Computed values

With DFT (PBEsol), we obtain for ordered Cd₀.₂₅Hg₀.₂₅Zn₀.₅Te (P4̄2m) an elastic constant C33 of 61.87 GPa, an elastic constant C44 of 24.99 GPa, a highest zone-center phonon frequency of the computed cell of 171.4 cm^-1, a polycrystalline Poisson's ratio ν (Hill average) of 0.325, a polycrystalline P-wave velocity of 3.307 km s⁻¹ and a transverse acoustic velocity vT in polycrystalline form of 1.686 km s⁻¹. With DFT (PBEsol), we obtain for TiCaN₂ (R3̄m) an elastic constant C33 of 416.1 GPa, an elastic constant C44 of 140.8 GPa, a polycrystalline Poisson's ratio ν (Hill average) of 0.201, a polycrystalline P-wave velocity of 9.481 km s⁻¹, a transverse acoustic velocity vT in polycrystalline form of 5.798 km s⁻¹ and an elastic-constant Debye temperature TD of 848.9 K. Calculations on NiCo₂YB (P4/mmm) with DFT (PBEsol) yield an elastic constant C33 of 354.0 GPa, an elastic constant C44 of 50.98 GPa, a polycrystalline Poisson's ratio ν (Hill average) of 0.304, a polycrystalline P-wave velocity of 6.143 km s⁻¹, a transverse acoustic velocity vT in polycrystalline form of 3.257 km s⁻¹ and an elastic-constant Debye temperature TD of 473.3 K. With r2SCAN meta-GGA, we obtain for In₃Zr₄ (P6/mmm) an elastic constant C33 of 211.3 GPa, an elastic constant C44 of 70.33 GPa, a polycrystalline Poisson's ratio ν (Hill average) of 0.208, a polycrystalline P-wave velocity of 5.212 km s⁻¹, a transverse acoustic velocity vT in polycrystalline form of 3.164 km s⁻¹ and an elastic-constant Debye temperature TD of 370.4 K. Calculations on Al₅CuY₃ (P6̄2m) with DFT (PBEsol) yield an elastic constant C33 of 134.5 GPa, an elastic constant C44 of 86.22 GPa, a polycrystalline Poisson's ratio ν (Hill average) of 0.222, a polycrystalline P-wave velocity of 6.074 km s⁻¹, a transverse acoustic velocity vT in polycrystalline form of 3.631 km s⁻¹ and an elastic-constant Debye temperature TD of 442.1 K. Calculations on HfScS (P4/nmm) with DFT (PBEsol) yield an elastic constant C33 of 115.3 GPa, an elastic constant C44 of 45.13 GPa, a Drude plasma energy ħω_p averaged over directions of 3.750 eV, a basal-plane Drude plasma energy ħω_p of 4.489 eV, a bare c-axis plasma frequency ωp,c of 1.368 eV and an orientationally averaged ρλ figure of merit of 16.76 10⁻¹⁶ Ω m². With HISS, we obtain for Sc2Zn3Ge (R-3m) an elastic constant C33 of 84.81 GPa, an elastic constant C44 of 66.98 GPa, a polycrystalline Poisson's ratio ν (Hill average) of 0.258, a polycrystalline P-wave velocity of 5.067 km s⁻¹, a transverse acoustic velocity vT in polycrystalline form of 2.895 km s⁻¹ and an elastic-constant Debye temperature TD of 372.4 K. Calculations on Ca3SeC3 (P-6m2) with B3LYP yield an elastic constant C33 of 133.3 GPa, an elastic constant C44 of 26.50 GPa, a polycrystalline Poisson's ratio ν (Hill average) of 0.290, a polycrystalline P-wave velocity of 5.861 km s⁻¹, a transverse acoustic velocity vT in polycrystalline form of 3.189 km s⁻¹ and an elastic-constant Debye temperature TD of 393.5 K.